Computed values

C1 Mn2 in Pnnm, No. 58, under uniaxial strain of +1.6% in the [010] direction / WC / energy relative to the unstrained cell 1.409 meV/atom / uniaxial stress, positive in tension 3.258 GPa